| compound | system | functional | remark | QCC C_Q for Zn-67 [MHz] |
|---|---|---|---|---|
| amorphous Ga-Zn-O with Ga:Zn = 1:2 | Zn atom (bonded to 4 O; 2.29 Å from the defect) at interstitial H (charge +1; as a hydroxyl; nearest metals Zn at 2.3 Å, Zn at 2.4 Å, Ga at 2.5 Å, Zn at 2.8 Å and Zn at 3.0 Å) | HSE06 on r²SCAN geometries | such values missed their lab check; a learned potential made the glass | -19.0 |